When trigonal Al3 As3 Ga3 P2 Sb1 (space group P31m) is calculated with r2SCAN, the formation energy per atom is -0.50 eV per atom.
When monoclinic Ag10 P1 S8 Sb1 (space group Cm) is calculated with SCAN (remark: doubtful: it includes the strain energy of another functional's geometry), the formation energy per atom is -0.14 eV per atom.
We ran PBE+D3(BJ) on a 2D slab of monoclinic tantalum niobium selenide (TaNb2Se6) (space group C2/m) (1 layer) and found that its formation energy per atom is -0.70 eV per atom.
We ran PBEsol on orthorhombic cobalt nickel silicide (CoNiSi4) (space group Pmmn) and found that its formation energy per atom is -0.54 eV per atom.
When rhombohedral indium gold oxide (InAu3O2) (space group R-3m) is calculated with SevenNet-l3i5 (machine-learned potential), the formation energy per atom is -0.24 eV per atom.
We ran PBE on monoclinic As1 Ga3 In1 P1 Sb2 (space group Cm) (remark: doubtful: it includes the strain energy of another functional's geometry) and found that its formation energy per atom is -0.19 eV per atom.
When rhombohedral Bi1 O6 Ru1 Sc1 Ti1 (space group R3) is calculated with PBE (remark: doubtful: it includes the strain energy of another functional's geometry), the formation energy per atom is -1.99 eV per atom.
When rhombohedral magnesium hafnate (space group R3c) is calculated with r2SCAN, the formation energy per atom is -3.54 eV per atom.
We ran PBE on orthorhombic In2 S1 Se1 (space group Pmn2_1) and found that its formation energy per atom is -0.49 eV per atom.
We ran SCAN on TiSn3S8 (space group R-3m) (remark: doubtful: it includes the strain energy of another functional's geometry) and found that its formation energy per atom is -0.68 eV per atom.
When orthorhombic tungsten molybdenum silicide (WMoSi4) (space group Cmmm) is calculated with PBEsol (remark: doubtful: it includes the strain energy of another functional's geometry), the formation energy per atom is -0.52 eV per atom.
When trigonal Bi2 Se1 Te1 (space group P3m1) is calculated with PBE+D3(BJ), the formation energy per atom is -0.26 eV per atom.